Simulation summary

Compound, Space group, Case, Theory, Remark, Result
CuNbO3, "R-3c, rhombohedral", "[11-20] axis strained by -3%, remaining dimensions unchanged", PBE, -, "energy relative to the unstrained cell 11.14 meV/atom; uniaxial stress, positive in tension -10.23 GPa"
hcp thulium, "P63/mmc, hexagonal", -1% axial strain in the [11-20] direction, PET-OMat-S (machine-learned potential), -, "energy relative to the unstrained cell 0.527 meV/atom; uniaxial stress, positive in tension -0.577 GPa"
Ru (ruthenium metal), -, (0001) in-plane biaxial strain of -1%, EAM (force field), -, "energy relative to the unstrained cell 6.239 meV/atom; mean in-plane stress, positive in tension -7.767 GPa"
InScAl2O6, "P21/c, monoclinic", "+1% (001) biaxial strain, out-of-plane dimension fixed", PET-MAD-S 1.6 (machine-learned potential), -, "energy relative to the unstrained cell 2.347 meV/atom; mean in-plane stress, positive in tension 3.346 GPa"
ordered Ge0.25Si0.75, "Pmn21, orthorhombic", (010) in-plane biaxial strain of -1.5%, GFN1-xTB (tight binding), -, "energy relative to the unstrained cell 5.200 meV/atom; mean in-plane stress, positive in tension -2.485 GPa"
Na3AsP2H18, P-3m1, +1.5% biaxial strain in the (10-10) plane, PBEsol+D3, doubtful: it includes the strain energy of another functional's geometry, energy relative to the unstrained cell 2.847 meV/atom
FeCoNi, "Imm2, orthorhombic", +1.5% axial strain in the [010] direction, PET-OMat-S (machine-learned potential), -, "energy relative to the unstrained cell 1.088 meV/atom; uniaxial stress, positive in tension 2.285 GPa"
thallium indium disulfide-II, -, "[0001], [11-20] shear strain component = +4.5%", LDA, -, energy relative to the unstrained cell 4.363 meV/atom; shear stress 1.353 GPa
Hf3Ru3As2P, P-6, +3% biaxial strain in the (11-20) plane, PBEsol, doubtful, energy relative to the unstrained cell 29.21 meV/atom
Fe4Co5Ni, "P4/mmm, tetragonal", -3% axial strain in the [100] direction, PET-OMat-S (machine-learned potential), -, "energy relative to the unstrained cell 2.560 meV/atom; uniaxial stress, positive in tension -2.430 GPa"
ordered Sn0.5Si0.5O2, "Cmmm, orthorhombic", "-4.5% (100) biaxial strain, out-of-plane dimension fixed", PBEsol, -, "energy relative to the unstrained cell 86.09 meV/atom; mean in-plane stress, positive in tension -33.91 GPa"
InSe (indium monoselenide), "R3m, rhombohedral", (0001) in-plane biaxial strain of +1.5%, PBE+D3, -, "energy relative to the unstrained cell 2.845 meV/atom; mean in-plane stress, positive in tension 1.005 GPa"
AgCuAl2, "P4mm, tetragonal", -1.5% axial strain in the [100] direction, PET-OMat-S (machine-learned potential), -, "energy relative to the unstrained cell 1.015 meV/atom; uniaxial stress, positive in tension -1.510 GPa"
Al3ScN4, P-43m, +0.8% uniaxial strain along [110], PET-MAD-S 1.6+D3(BJ) (machine-learned potential), -, "energy relative to the unstrained cell 0.527 meV/atom; uniaxial stress, positive in tension 1.904 GPa"
CdHgTe2, P3m1, +1% uniaxial strain along [11-20], Stillinger-Weber (force field), -, "energy relative to the unstrained cell 0.499 meV/atom; uniaxial stress, positive in tension 0.467 GPa"
Co2NiCu2, "R3m, rhombohedral", (0001) in-plane biaxial strain of -1%, EAM (force field), -, "energy relative to the unstrained cell 2.380 meV/atom; mean in-plane stress, positive in tension -3.450 GPa"
ordered WSe1.25Te0.75, "Cm, monoclinic", (100) in-plane biaxial strain of +1.6%, PBE+D3(BJ), -, "energy relative to the unstrained cell 6.731 meV/atom; mean in-plane stress, positive in tension 3.054 GPa"
SnSe (tin monoselenide), -, "sheet, in-plane strain: +0.75%, biaxial", MACE-MPA-0 (machine-learned potential), -, "energy relative to the unstrained cell 0.824 meV/atom; mean in-plane stress, positive in tension 0.364 N/m"
CsPbI3 (cesium lead triiodide), "I4/mcm, tetragonal", +2.4% axial strain in the [100] direction, SevenNet-l3i5 (machine-learned potential), -, "energy relative to the unstrained cell 0.732 meV/atom; uniaxial stress, positive in tension 0.199 GPa"
ordered Hf0.5Zr0.5O2, "Pmmn, orthorhombic", -1% axial strain in the [100] direction, PBE, -, "energy relative to the unstrained cell 0.807 meV/atom; uniaxial stress, positive in tension -2.158 GPa"
InGaN2, P3m1, +2.4% shear strain between [0001] and [1-100], GFN1-xTB (tight binding), -, energy relative to the unstrained cell 0.846 meV/atom; shear stress 0.752 GPa
ordered CuIn0.5Ga0.5O2, "P-3m1, trigonal", (10-10) in-plane biaxial strain of +0.8%, PET-OMat-S (machine-learned potential), -, "energy relative to the unstrained cell 1.322 meV/atom; mean in-plane stress, positive in tension 2.073 GPa"
AuTe2I, Pmma, +1.5% biaxial strain in the (010) plane, PBEsol, -, "energy relative to the unstrained cell 2.394 meV/atom; mean in-plane stress, positive in tension 0.876 GPa"
ordered Rb0.5Na0.5LiO, "Pmn21, orthorhombic", +1.2% axial strain in the [001] direction, PET-MAD-S 1.6 (machine-learned potential), -, "energy relative to the unstrained cell 0.180 meV/atom; uniaxial stress, positive in tension 0.297 GPa"